[transition-state theory on HSE06-D3(BJ)//r²SCAN+rVV10] otherwise Cl-terminated Si(001)-(2×1), reaction SiH3CH3(g) → SiH3* + CH3* (dissociative adsorption) at the two atoms of one dimer (bare Si and bare Si), in-plane supercell area of 2.36 nm² (remark: r2SCAN+rVV10 missed its lab check on barriers; a higher saddle may lie on the way): log10 of the rate of crossing the barrier in s⁻¹ (from the gas at 1 Torr, per free site, 400 °C) = -1.7, log10 of the rate of crossing the barrier in s⁻¹ (from the gas at 1 Torr, per free site, 600 °C) = -0.9, log10 of the rate of crossing the barrier in s⁻¹ (from the gas at 1 Torr, per free site, 800 °C) = -0.4, log10 of the rate of crossing the barrier in s⁻¹ (from the gas at 1 Torr, per free site, 1000 °C) = 0.0, log10 of the rate constant of crossing the barrier in s⁻¹ (from the adsorbed state, 400 °C) = 2.9, log10 of the rate constant of crossing the barrier in s⁻¹ (from the adsorbed state, 600 °C) = 4.9
[ωB97M-V//ωB97X-D3(BJ)] H-atom loss on electron ionization of gaseous MoHCl2 (products: MoCl2⁺ + H + 2 e⁻) (remark: not checked against measurements): thermochemical threshold energy at 0 K = 11.16 eV
[r²SCAN+rVV10] F-covered Mo(100) at a coverage of 30.3 F atoms/nm², starting from the clean surface, reaction F(g) → F(surface), surface area of 0.79 nm² per cell (remark: this method missed its lab check; a rebuilt layer, which a real surface needn't reach; its electronic state is in doubt; r2SCAN+rVV10's magnetism here may be an artefact): mean reaction energy (from zero up to this coverage) = -4.62 eV
[r2SCAN] amorphous oxide with a metal composition of In:Ga:Zn = 4:2:3, O atom (bonded to 2 In, 1 Ga and 1 Zn; 3.81 Å from the defect) at an O vacancy (charge 0; the missing O was bonded to 3 In and 1 Zn; nearest metals Zn at 1.8 Å, In at 2.1 Å, In at 2.6 Å, In at 2.7 Å and Ga at 3.1 Å) (remark: not checked against measurements; a learned potential made the glass; with the core hole its sign may differ): initial-state O 1s binding-energy shift (relative to its element's mean in the defect-free film) = 0.59 eV, initial-state O 1s binding-energy shift (relative to the same atom without the defect) = -0.09 eV
[r2SCAN] Si₂Ge≡Si• defect at a HfO2/SiO2 dielectric on Si0.5Ge0.5(001) pseudomorphic to Si, 0.5 Å into the Si0.5Ge0.5 from interface 1, the upper (001) face of Si0.5Ge0.5 against SiO2, total charge 0, reaction: Si• + H2 → Si-H + H (remark: one path at one site in one model; the bonds that change differ from those named; the released atom ends up bonded, not free; the same calculation in HSE06 missed its lab check): forward barrier = 1.45 eV, reverse barrier = 1.25 eV, reaction energy (final less initial state) = 0.20 eV
[scalar-relativistic CCSD(T)] pair of neutral O and Ag atoms in vacuum, lowest state found, referenced to the free atoms (remark: not checked against measurements): interaction energy (1.1 Å apart) = 30.39 eV, interaction energy (1.2 Å apart) = 17.80 eV, interaction energy (1.3 Å apart) = 9.881 eV, interaction energy (1.4 Å apart) = 4.991 eV, interaction energy (1.5 Å apart) = 1.965 eV, interaction energy (1.6 Å apart) = 0.126 eV
[scalar-relativistic r²SCAN] an isolated pair of neutral Al and S atoms, lowest electronic state found, relative to the separate atoms (remark: not checked against measurements): interaction energy (0.9 Å apart) = 81.81 eV, interaction energy (1 Å apart) = 55.65 eV, interaction energy (1.1 Å apart) = 37.61 eV, interaction energy (1.2 Å apart) = 24.38 eV, interaction energy (1.3 Å apart) = 14.57 eV, interaction energy (1.4 Å apart) = 7.532 eV
[ωB97M-V//ωB97X-D3(BJ)] the gas-phase dissociative electron attachment e⁻ + SeH(tBu) → Se(tBu) + H⁻ (remark: not checked against measurements): thermochemical threshold energy at 0 K = 2.43 eV
[ωB97M-V/C-PCM//B3LYP-D4] reaction of NH3 with Ge(OH)2(GeH3)2 in water to give GeH4 and Ge(OH)2(NH2)(GeH3), undissociated solutes at 1 mol L⁻¹ in pure water, no explicit solvent molecules (remark: checked against only a few measurements): Gibbs energy of reaction at 25 °C = 4.6 kJ/mol
[B3LYP-D4/C-PCM] aqueous etch step in which H2PO4⁻ breaks the Si-O bond of the Si(CH3)3-OSi(OH)3 cluster (a model for a silylated oxide or low-k layer), 3 extra explicit H2O, [etchant] = 1 M, direct route, no adduct (remark: this method missed its lab check): Gibbs energy rise at 25 °C (between the two points that set ωB97M-V's barrier) = 121.7 kJ/mol
[PBE0-D3(BJ)//ωB97X-D3(BJ)] F-atom loss on electron ionization of gaseous TeOF2 (products: TeOF⁺ + F + 2 e⁻) (remark: not checked against measurements): thermochemical threshold energy at 0 K = 13.48 eV
[r2SCAN] low-density non-crystalline InGaZnO4 (mass density 5.24 g/cm³), O atom (bonded to 2 In, 1 Ga and 1 Zn; 3.58 Å from the defect) at an O vacancy holding two H (charge 0; as two H on metals; the missing O was bonded to 2 Ga and 2 Zn; nearest metals Ga at 1.8 Å, Zn at 2.1 Å, Ga at 2.7 Å, Zn at 2.7 Å and Zn at 3.6 Å) (remark: not checked against measurements; a learned potential made the glass; includes a lasting rearrangement of the glass; with the core hole its sign may differ): initial-state O 1s binding-energy shift (relative to its element's mean in the defect-free film) = 0.49 eV, initial-state O 1s binding-energy shift (relative to the same atom without the defect) = -0.30 eV